In7Te10 (space group R32), Cu substituting for Te (site 4 of 5), 1 in 20
functional: optB88-vdW
remark: doubtful: it includes the strain energy of another functional's geometry
substitution energy: 2.27 eV

W2La2O9 (space group P-1, no. 2), Pr dopant on a La site (site 1 of 2), 1 of 4 replaced
functional: SCAN+rVV10
remark: doubtful: it includes the strain energy of another functional's geometry
substitution energy: 0.29 eV

rhombohedral BiBaO3 (space group R-3, no. 148), Ge dopant on a Bi site (site 2 of 2), 1 of 6 replaced
functional: vdW-DF-C09
remark: doubtful: it includes the strain energy of another functional's geometry
substitution energy: -1.44 eV

Al3NP2 (space group Imm2), Zn substituting for Al (next to 2 N), 1 in 27
functional: PBEsol
substitution energy: 1.33 eV